Formula; Symmetry; System; Theory; Remark; Result
Al₃PtTa₂; R3̄m; -; DFT (PBEsol); without LO-TO splitting; highest zone-center phonon 550 cm⁻¹
TaMgN₂; R3̄m; -; DFT (PBEsol); -; "density of states within about 0.2 eV of the Fermi level 0.258 states/eV per atom; mean Fermi velocity 6.779 10⁵ m/s; shear modulus (Hill average) 160.6 GPa; Young's modulus (Hill average) 391.2 GPa; elastic constant C11 495.1 GPa; elastic constant C12 123.5 GPa"
Au₃MnS₄; I4̄2m; -; TM; -; calculated band gap 0.00 eV
AuTa; Cmme; at 20 GPa; DFT (PBEsol); -; volume 15.9 Å³ per atom